1. (0 1 0)-oriented AgInSTe surface (#9), 8.6 Å film: HSE06 surface energy 0.3 J/m²
2. Cr2CuN (chromium copper nitride) (#59): PBEsol bulk modulus 228 GPa
3. Pt2Si3 (platinum silicide) (#194), Rh at the Si position (6-fold site), 4.17% Rh: SOGGA density of states within about 0.4 eV of the Fermi level 0.297 states/eV per atom
4. BiAs3 (R-3m), (0001) surface, 11.0 Å film: HSE06 theoretical band gap 0.0 eV